First-principles data

rhombohedral RuZnP<sub>2</sub> (space group R3m)
functional: PBEsol
formation enthalpy: 0.0 eV per atom

Sb3Ga3N4As2 (space group P3m1)
functional: PBEsol
V/N: 19 Å³/atom